Calculated properties

According to r²SCAN+rVV10, MoOCl4-adsorbed hydroxylated anatase TiO2 (001) surface, 4.7 terminal OH groups/nm² (coverage 0.78 per nm², intact) (remark: the real surface's reconstruction is left out) has a shortest bond from adsorbate Mo to surface O of 2.35 Å, a shortest hydrogen bond (O-H···Cl, from the surface's H to the acceptor) of 2.53 Å, a largest change in Mo-Cl bond length on adsorption of 0.052 Å and a largest change in Mo-O bond length on adsorption of 0.003 Å.
According to r²SCAN+rVV10, MoO2Cl2 adsorbed on hydroxylated wurtzite ZnO(10-10), with 3.0 terminal OH, 3.0 bridging OH and 3.0 H2O per nm² (coverage 0.75 per nm², intact) (remark: at best metastable, as a reacted form is lower in r2SCAN+rVV10; a bond of the surface opens) has a shortest bond from adsorbate Mo to surface O of 1.96 Å, a shortest hydrogen bond (O-H···O, from the surface's H to the acceptor) of 1.71 Å, a largest change in Mo-Cl bond length on adsorption of 0.238 Å and a largest change in Mo-O bond length on adsorption of 0.044 Å.
According to r²SCAN+rVV10, Mo(NMe2)4 adsorbed on hydroxylated monoclinic ZrO2(-111), with 4.5 bridging OH per nm² (coverage 0.75 per nm², intact) (remark: a lower magnetic state wasn't used; at best metastable, as a reacted form is lower in r2SCAN+rVV10; a bond of the surface opens) has a shortest bond from adsorbate Mo to surface O of 2.15 Å, a shortest bond from adsorbate N to surface Zr of 2.37 Å, a shortest hydrogen bond (O-H···N, from the surface's H to the acceptor) of 1.76 Å, a largest change in Mo-N bond length on adsorption of 0.317 Å, a largest change in C-N bond length on adsorption of 0.020 Å and a largest change in C-H bond length on adsorption of -0.013 Å.
According to r²SCAN+rVV10, MoO2Cl2 on the GaN(0001) surface with 3/4 ML OH and 1/4 ML H2O on the top Ga atoms (coverage 0.95 per nm², intact) (remark: the slab has an unscreened polarization field; the surface is metastable, as it has a lower form; a bond of the surface opens) has a shortest bond from adsorbate Mo to surface O of 1.86 Å, a shortest bond from adsorbate O to surface Ga of 1.90 Å, a shortest hydrogen bond (O-H···O, from the surface's H to the acceptor) of 2.02 Å, a largest change in Mo-Cl bond length on adsorption of 0.264 Å and a largest change in Mo-O bond length on adsorption of 0.111 Å.